Computed values

hexagonal niobium disilicide(10-12) surface
functional: PBEsol
work function: 4.8 eV
lab value: NbSi2 (P6222): work function 4.19 eV (298 K)

Th6Y3N8(10-11) surface (space group No. 162)
functional: r2SCAN
work function: 2.7 eV

AgTe2(100) surface (space group No. 205)
functional: r²SCAN+rVV10
work function: 5.0 eV

Al2Co(331) surface (space group No. 225), treated as non-magnetic
functional: r2SCAN
work function: 4.4 eV